First-principles data

antifluorite PtK2Br6 (strained +3.6% in shear between [110] and [001]) was studied in PET-OMat-S (machine-learned potential), where its energy relative to the unstrained cell equals -2.680 meV/atom and its shear stress equals 0.116 GPa.